DFT results

Q: What does N12 give for the (10-11) surface of Nb7Fe6 (R-3m) (12.6 Å film)?
A: The density of states within about 0.2 eV of the Fermi level is 1.486 states/eV per atom, the spin polarisation near the Fermi level is -17.31 % and the largest spin moment on one atom is 2.247 μB.

Q: What does HSE06 give for a (10-10) surface slab of Al1 La6 Sb2 (ca. 7 Å thick, in the ordered crystal's own setting, outermost La sites occupied by Lu) (remark: doubtful)?
A: The density of states within about 0.2 eV of the Fermi level is 1.202 states/eV per atom.

Task: estimate the LDA result for a (101) surface slab of Ir1 Ta1 (roughly 11 Å in thickness, a {210} face of the cubic parent, outermost iridium substituted with cobalt).
Answer: density of states within about 0.2 eV of the Fermi level 0.983 states/eV per atom

Task: estimate the rVV10 result for a nanosheet of Nb1 S8 Se2 W4 (Cm) (1 layer thick).
Answer: density of states within about 0.2 eV of the Fermi level 0.280 states/eV per atom